Simulation summary

Formula, Space group, Case, Functional, Result
NaMg9Ag2, I41/amd, -, r2SCAN meta-GGA, density 2.73 g/cm³; energy above competing phases 71 meV/atom; cohesive energy 1.87 eV/atom; states at Fermi level 0.43 per eV per atom
Ga2SnO4F2, "Pnma, #62", -, HSE06 hybrid DFT, calculated band gap 4.11 eV
(100)-oriented HfTiN surface, "Cmmm, #65", -, r2SCAN meta-GGA, surface energy 2.22 J/m2
CuNbO3, C2/m, -, r2SCAN meta-GGA, density 4.93 g/cm³; energy above competing phases 32 meV/atom; cohesive energy 5.91 eV/atom
PtCd, "P4/mmm, #123", -, r2SCAN meta-GGA, volume 17.0 Å³/atom
Sb4SiTe7, P-3m1, -, HSE06 hybrid DFT, calculated least direct gap 0.53 eV
BaInSn, P3m1, -, r2SCAN meta-GGA, density 5.77 g/cm³; energy above competing phases 28 meV/atom; cohesive energy 3.24 eV/atom; states at Fermi level 0.42 per eV per atom
LiMgZr, "P4/nmm, #129", -, r2SCAN meta-GGA, calculated band gap 0.00 eV
Ca2CdSb2, "Pnma, #62", "temperature: 900, bands: hse06, doping: 19", r²SCAN's bands fitted to HSE06's (with spin-orbit coupling), "band gap of the bands used, in HSE06 with spin-orbit coupling, negative for an overlap 0.43 eV"
Gd3SbO3, "C2/m, #12", -, r2SCAN meta-GGA, largest atomic moment 6.86 μB; magnetisation 0.00 T; lead of parallel spins over the best other order -9 meV per magnetic atom
LaHfPd6, Fm-3m, (110) surface, r2SCAN meta-GGA, work function 3.60 eV
spinel cadmium indate, "Fd-3m, #227", -, "HSE06, with r²SCAN's spin-orbit correction", calculated band gap in the photodiode 2.52 eV